Calculations on a (100) slab of cubic GaY$_{3}$N [Pm$\bar{3}$m, #221] (outermost layer YGa, subsurface Y$_{2}$N) with r²SCAN yield a work function of 2.84 eV.

With r²SCAN, we obtain for a (10$\bar{1}$0) slab of hexagonal VBaSe$_{3}$ [P6$_{3}$/mmc, #194] (outermost layer BaSe, subsurface 2 Se) a work function of 4.10 eV.

With r²SCAN, we obtain for a (100) slab of orthorhombic RuNbB [Pmma, #51] (outermost layer B, subsurface Nb) a work function of 4.03 eV.

With r²SCAN, we obtain for a (001) slab of β-V$_{4}$As$_{3}$ (outermost layer V, subsurface As) a work function of 3.63 eV.